Computed values

With HSE06, we obtain for C₆H₈ClCuN₂ in #15 a calculated band gap of 2.56 eV. With HSE06, we obtain for PdSCl₄ in #15 a calculated band gap of 1.32 eV. Calculations on Y₄Cu₂S in #12 with r2SCAN yield a calculated band gap of 0.00 eV. With HSE06, we obtain for Rb2Na2ZrTe4 in C222 a calculated band gap of 2.37 eV. With HSE06, we obtain for La₂ScSbO₇ in #74 a calculated band gap of 4.50 eV. With HSE06, we obtain for TiTaO₄ in #14 a calculated band gap of 1.76 eV. Calculations on Cu₂F₃ in #15 with HSE06 yield a calculated band gap of 0.00 eV. Calculations on LiFeBO₃ in #1 with HSE06 yield a calculated band gap of 3.34 eV. With HSE06, we obtain for Cs₂ZrI₄Br₂ in #12 a calculated band gap of 2.87 eV. With HSE06, we obtain for U₂Pu₃O₁₀ in #12 a calculated band gap of 0.80 eV. With HSE06, we obtain for LuInF₆ in #225 a calculated band gap of 7.95 eV. Calculations on Zn₂MnO₄ in #95 with HSE06 yield a calculated band gap of 3.29 eV. Calculations on Rb₂Tl₃PuO₆ in #12 with HSE06 yield a calculated band gap of 2.09 eV. With HSE06, we obtain for KBeScS₃ in #63 a calculated band gap of 3.09 eV. With HSE06, we obtain for Sr₅Ga₆O₁₄ in #14 a calculated band gap of 4.76 eV. With r2SCAN+rVV10, we obtain for C₃H₇NO₇Zn in #19 a calculated band gap of 4.76 eV.